compound; symmetry; system; theory; net spin moment [Bohr magnetons per atom]
Fe3Cu4; R3, #146; ε_biax = +4.5% in the (10-10) plane, all other strains zero; DFT-PBEsol; 1.09
Na3Li3Zn2NiO6; P31m, #157; -; MN15-L; 0.13
Mn2PtAl3; Pmmm; spins 90° spiral; DFT (LDA); 0.00
Sc2FeZn4Ge2; I4/mmm, #139; FM; BLYP; 0.20
CoPt7; I4/mmm, #139; -; DFT-PBEsol; 0.44
Mn2Co3Au3; Pmmm, #47; -; SOGGA11; 1.52
Eu2AgAuAs2; P-6m2, #187; +3% uniaxial deformation along [1-100]; N12; 2.33
CsRbCdNiF6; F-43m, #216; AFM, alternating (111) planes; DFT-HSE06; 0.00